DFT results

Q: What does hybrid DFT (HSE06) give for aluminum niobate (space group Cmmm)?
A: The theoretical bandgap is 3.05 eV.

Task: estimate the r²SCAN+D3(BJ) result for RbBrF2 (space group R-3m) (-2.25% biaxial strain in the (0001) plane).
Answer: theoretical bandgap 3.31 eV

Task: estimate the GLLB-SC result for MgZn2S2Se (space group I-4m2) ([110], [001] shear strain component = +1.5%).
Answer: theoretical bandgap 3.50 eV

Q: What does r²SCAN0 give for HfPdPb (space group F-43m)?
A: The theoretical bandgap is 1.15 eV.

Task: estimate the hybrid DFT (HSE06) result for LaZn2 (space group P6/mmm).
Answer: theoretical bandgap 0.00 eV

Q: What does PBEsol+D3(BJ) give for Cu2CdSiSe4 (space group I-42m)?
A: The theoretical bandgap is 0.45 eV.

Q: What does PBEsol+D3 give for LiRbS (space group P42/mmc)?
A: The theoretical bandgap is 1.59 eV.

Q: What does PBE0 give for Li2BaSrSb2 (space group P-3m1)?
A: The theoretical bandgap is 1.84 eV.

Q: What does PBE0 give for Rb2Cd2F4BrCl (space group I4mm)?
A: The theoretical bandgap is 5.37 eV.

Q: What does DFT (LDA) give for In4AlAs2Sb3 (space group Imm2)?
A: The theoretical bandgap is 0.00 eV.

Task: estimate the DFT (r2SCAN) result for Mg2CdZn2O5 (space group R-3m) (+1.5% axial strain along [1-100] at fixed cross-section).
Answer: theoretical bandgap 2.02 eV

Task: estimate the rSCAN result for V4PdZn (space group P4/mmm).
Answer: theoretical bandgap 0.00 eV

Q: What does hybrid DFT (HSE06) give for TiRhCo2 (space group P4/mmm)?
A: The theoretical bandgap is 0.00 eV.

Q: What does WC give for TaVWRu (space group P4mm) (-4.5% axial strain along [110] at fixed cross-section)?
A: The theoretical bandgap is 0.00 eV.

Task: estimate the SCAN result for ReFeB2 (space group Amm2).
Answer: theoretical bandgap 0.00 eV

Q: What does HISS give for AuTeH (space group P-1)?
A: The theoretical bandgap is 0.00 eV.